Calculated properties

## ScTaS4 (P2/m)
HSE06+D3 results
unit-cell parameter a: 5.912 Å
cell parameter along the b axis: 3.531 Å
lattice parameter c: 6.199 Å
theoretical density: 4.545 g/cc
mean nearest-neighbour distance: 2.450 Å
β (conventional cell): 90.03 degrees

## Pb3Sn2S4Se (C2)
r2SCAN results
unit-cell parameter a: 7.296 Å
cell parameter along the b axis: 21.05 Å
lattice parameter c: 4.214 Å

## MgHgS2 (R-3m)
HSE06 results
unit-cell parameter a: 3.967 Å
lattice parameter c: 21.45 Å
theoretical density: 4.926 g/cc
mean nearest-neighbour distance: 2.391 Å
shortest nearest-neighbor distance: 2.317 Å

## ordered Cd0.4Zn0.6Se (Cm)
r2SCAN results
unit-cell parameter a: 7.145 Å
cell parameter along the b axis: 20.84 Å
lattice parameter c: 4.119 Å

## gold copper indium telluride AuCuIn2Te4 (I-42m), Cd_In center, 1 out of 8
r2SCAN results
unit-cell parameter a: 6.357 Å
lattice parameter c: 12.54 Å
mean dopant-site bond length (CN = 4): 2.824 Å
ΔV/V (per-atom volumes): -0.617 %

## TiNbCAs (P-6m2), Si_As center (next to 6 Ti), 1 out of 8
r2SCAN results
unit-cell parameter a: 3.256 Å
lattice parameter c: 11.99 Å
mean dopant-site bond length (CN = 6): 2.631 Å
ΔV/V (per-atom volumes): -0.122 %

## BaGeOsO6 (P312)
HSE06 results
unit-cell parameter a: 5.155 Å
lattice parameter c: 5.625 Å
theoretical density: 6.364 g/cc
mean nearest-neighbour distance: 1.991 Å
shortest nearest-neighbor distance: 1.893 Å

## Mg3Pb12Te2S10Se3 (Cm), middle impurity pair
HSE06 results
unit-cell parameter a: 7.355 Å
cell parameter along the b axis: 12.52 Å
lattice parameter c: 17.66 Å
shortest Te···Te pair distance d_min: 7.099 Å

## strontium gold germanide Sr4Au5Ge3 (Cm), In_Au center (site 4 of 5), 1 out of 15
r2SCAN results
unit-cell parameter a: 11.18 Å
cell parameter along the b axis: 4.648 Å
lattice parameter c: 11.16 Å
mean dopant-site bond length (CN = 3): 2.771 Å
ΔV/V (per-atom volumes): 0.964 %

## Y2Rh2In (C2/m)
r2SCAN results
unit-cell parameter a: 9.317 Å
cell parameter along the b axis: 5.888 Å
lattice parameter c: 4.396 Å

## plutonium ditelluride (PuTe2) (P4/nmm)
PBEsol results
unit-cell parameter a: 4.368 Å
lattice parameter c: 8.703 Å

## Ti4InC2P (P-6m2), Sc_Ti center (site 2 of 2), 1 out of 16
r2SCAN results
unit-cell parameter a: 3.172 Å
lattice parameter c: 12.86 Å
mean dopant-site bond length (CN = 3): 2.247 Å
ΔV/V (per-atom volumes): 1.295 %